{"formula": "CoMn2Ti2S8", "sg": "#12", "xc": "DFT (r2SCAN)", "formation energy per atom [eV atom⁻¹]": -1.08}
{"formula": "CaAuGe", "sg": "#62", "xc": "DFT (r2SCAN)", "formation energy per atom [eV atom⁻¹]": -0.79}
{"formula": "Zr3Cu3O", "sg": "#227", "xc": "r2SCAN+rVV10", "formation energy per atom [eV atom⁻¹]": -0.94}
{"formula": "TiRe3", "sg": "#71", "xc": "DFT (r2SCAN)", "formation energy per atom [eV atom⁻¹]": -0.28}
{"formula": "YPdSn", "sg": "#189", "xc": "DFT (r2SCAN)", "formation energy per atom [eV atom⁻¹]": -0.98}
{"formula": "BaRu2Ge2", "sg": "I4/mmm", "xc": "DFT (r2SCAN)", "formation energy per atom [eV atom⁻¹]": -0.51}
{"formula": "Tl7AgS8O24F8", "sg": "Cm", "xc": "hybrid DFT (HSE06)", "formation energy per atom [eV atom⁻¹]": -1.48}
{"formula": "Y16HfZr15O56", "sg": "#166", "xc": "DFT (r2SCAN)", "formation energy per atom [eV atom⁻¹]": -3.79}
{"formula": "NiIr7N16", "sg": "#1", "xc": "DFT (r2SCAN)", "formation energy per atom [eV atom⁻¹]": 0.32}
{"formula": "SrAu10Zn2", "sg": "#69", "xc": "DFT (r2SCAN)", "formation energy per atom [eV atom⁻¹]": -0.29}
{"formula": "Y5Zn2Bi", "sg": "#140", "xc": "DFT (r2SCAN)", "formation energy per atom [eV atom⁻¹]": -0.51}
{"formula": "Co14Pd2Si16B", "sg": "#1", "case": "without spin polarization", "xc": "DFT (r2SCAN)", "formation energy per atom [eV atom⁻¹]": -0.37}
{"formula": "CaHf4N6", "sg": "#63", "xc": "DFT (r2SCAN)", "formation energy per atom [eV atom⁻¹]": -1.87}
{"formula": "Ba4IrO6", "sg": "#167", "xc": "r2SCAN+rVV10", "formation energy per atom [eV atom⁻¹]": -2.45}
{"formula": "Cu2NiO3", "sg": "#59", "xc": "DFT (r2SCAN)", "formation energy per atom [eV atom⁻¹]": -0.86}
{"formula": "In3AsSe3", "sg": "#8", "xc": "r2SCAN+rVV10", "formation energy per atom [eV atom⁻¹]": -0.57}
{"formula": "Ni2PtB", "sg": "#63", "xc": "DFT (r2SCAN)", "formation energy per atom [eV atom⁻¹]": -0.24}
{"formula": "Pb23MgO24", "sg": "#38", "xc": "HSE06+D3", "formation energy per atom [eV atom⁻¹]": -1.10}
{"formula": "calcium titanium silicate", "sg": "#15", "xc": "DFT (r2SCAN)", "formation energy per atom [eV atom⁻¹]": -3.32, "experiment": "CaTiSiO5 (P21/c): formation enthalpy = -2602.2 kJ/mol (298 K)"}
{"formula": "Sc6RuBi2", "sg": "P-62m", "xc": "r2SCAN+rVV10", "formation energy per atom [eV atom⁻¹]": -0.61}
{"formula": "tetragonal lead titanate", "sg": "#99", "xc": "DFT (PBEsol)", "formation energy per atom [eV atom⁻¹]": -2.38, "experiment": "formation enthalpy = -1198.7 kJ/mol (macedonite, 298.15 K)"}
{"formula": "ordered Mn3Ge0.5Si0.5", "sg": "#123", "xc": "DFT (r2SCAN)", "formation energy per atom [eV atom⁻¹]": -0.21}
{"formula": "Zr2CoCuGe2", "sg": "#26", "xc": "r2SCAN+rVV10", "formation energy per atom [eV atom⁻¹]": -0.67}
{"formula": "NaHf3Te6", "sg": "#12", "xc": "r2SCAN+rVV10", "formation energy per atom [eV atom⁻¹]": -1.00}
{"formula": "LiNi3Ga4", "sg": "R-3m", "xc": "DFT (r2SCAN)", "formation energy per atom [eV atom⁻¹]": -0.36}
{"formula": "RuMo17N36", "sg": "#8", "xc": "DFT (r2SCAN)", "formation energy per atom [eV atom⁻¹]": -0.33}
{"formula": "C6Te2F12", "sg": "P21/c", "xc": "DFT (r2SCAN)", "formation energy per atom [eV atom⁻¹]": -1.30}
{"formula": "Ca4Bi2O9", "sg": "#165", "xc": "DFT (r2SCAN)", "formation energy per atom [eV atom⁻¹]": -2.25}
{"formula": "CeCu2Zn3", "sg": "P6/mmm", "xc": "DFT (r2SCAN)", "formation energy per atom [eV atom⁻¹]": -0.29}
{"formula": "cubic double perovskite strontium magnesium tungstate", "xc": "DFT (r2SCAN)", "formation energy per atom [eV atom⁻¹]": -3.03}
{"formula": "Ni5Ir3", "sg": "Cmmm", "xc": "DFT (r2SCAN)", "formation energy per atom [eV atom⁻¹]": 0.05}
{"formula": "CaTi16C8As7", "sg": "#187", "xc": "DFT (r2SCAN)", "formation energy per atom [eV atom⁻¹]": -0.91}